{"compound": "Cs3Na2Br5", "space_group": "I4/mmm", "method": "PBE", "formation energy [eV atom⁻¹]": -1.69}